formula, space group, system, functional, remark, result, observed
NbTi3O8, C2/m, -, LDA, doubtful: it includes the strain energy of another functional's geometry, E_f -3.29 eV/atom, -
Li₄SiCPN₃, #38, -, vdW-DF-cx, -, volume 16.9 A^3/atom, -
InGa₂Al₂As₅, #160, -, PET-MAD-S 1.6 (machine-learned potential), without LO-TO splitting, maximum zone-center phonon frequency (no LO-TO splitting) 378 cm^-1, -
In₅AlP₆, #6, -, PBE, -, directional harmonic mean hole mass ⟨1/m_h*⟩⁻¹ 0.154 m_0, -
InGaAl2O6, R3, "Si substituting for Ga, 1 in 4", LDA, doubtful: it includes the strain energy of another functional's geometry, energy of substitution -0.03 eV, -
Tl₃VSe₄, #217, "As substitutional on Se, 25% As-doped", PBEsol, -, unit-cell edge length a 7.562 angstrom; average distance from the impurity site to its closest neighbour 2.421 angstrom; relative change in mean atomic volume -6.184 %, -
wolframite nickel tungstate(0 0 1) surface, -, t_film = 7.3 Å, HSEsol, not the ground state, computed VBM–CBM gap 3.10 eV, "bulk NiWO4 (wolframite, P2/c): band gap 2.97 eV"
C₂As₂Te, #164, "freestanding sheet, thickness 1 layer", r2SCAN+D3(BJ), -, energy of cleavage 0.54 J/m², -
SnSiS₄, #115, "neutral Si vacancy defect, 24-atom host supercell", PBE+D3(BJ), "doubtful: the moment doesn't fit the electron count, so bands are partly filled on this k-mesh", total magnetization of the cell 2.226 μ_B; maximum spin magnetic moment on a single atom 0.302 μ_B, -
PdAl, -, "(110) film, about 9 Å thick, with Mg for the outermost Al", PBEsol, -, E_vac − E_F 4.13 eV, -
Cd₅SeTe₄, #8, "Mn substitutional on Cd (site 1 of 5), substituted fraction x = 1/15", PBE, -, total magnetization of the cell 5 μ_B; maximum spin magnetic moment on a single atom 4.756 μ_B, -
Al5P2As3, I-4m2, "(100) surface, 5.9 Å film", WC, -, conduction band minimum below the vacuum level 5.08 eV, -
fcc cobalt(1 1 1) surface, -, t_film = 12.0 Å, PBE, -, electronic DOS in a window of about ±0.2 eV centered on the Fermi energy 0.912 states/eV per atom; spin polarisation near the Fermi level -66.43 %; maximum spin magnetic moment on a single atom 1.751 μ_B, -
InGaN₂, -, "(112̄0)-oriented slab, thickness ≈ 8 Å, indices referred to the ordered cell, Sc substituted for the outermost In", PW91, -, computed smallest direct gap 1.379 eV, -
fergusonite yttrium niobate(1 1 0) surface, #15, t_film = 9.6 Å, optB88-vdW, doubtful: it includes the strain energy of another functional's geometry, surface energy σ 1.38 J/m², -
rocksalt lithium hydride, -, "Ni substitutional on Li, 6.25% Ni-doped", PBE, doubtful, computed largest gap near E_F 0.497 eV, -
La₆In₂CO, #123, "Ba substitutional on La (next to 2 C), 8.33% Ba-doped", PBE, -, unit-cell edge length a 5.199 angstrom; lattice parameter c 10.43 angstrom; average nearest-neighbor distance at the 2-coordinate dopant site 2.815 angstrom; relative change in mean atomic volume 1.781 %, -
In5P2AsSb2, Cm, "(010) surface, 8.7 Å film", PBE+D3(BJ), -, computed VBM–CBM gap 1.10 eV, -
fluorite-type Al₂Cu, -, -, PBE, -, electronic DOS in a window of about ±0.4 eV centered on the Fermi energy 0.306 states/eV per atom, -
rutile-type silica(0 0 1) surface, -, t_film = 5.4 Å, PBE+D4, -, surface energy σ 1.45 J/m², SiO2 (phase not stated): mean surface energy 0.307 J/m² (silica)
Zr₃MoN₄(112̄0) surface, #187, t_film = 7.8 Å, PBE, -, electronic DOS in a window of about ±0.2 eV centered on the Fermi energy 0.620 states/eV per atom, -
trigonal Te, P3121, "(0001) surface, 10.0 Å film", HSE06, -, E_vac − E_F 4.48 eV, Te (P3121): work function 4.8 eV (approximate value)
IrPd2, P-3m1, -, PBE, -, electronic DOS in a window of about ±0.4 eV centered on the Fermi energy 1.519 states/eV per atom, -
LiCd, -, "(111) film, about 8 Å thick", PBEsol, doubtful, thickness d from the bottommost to the topmost atom 6.368 angstrom, -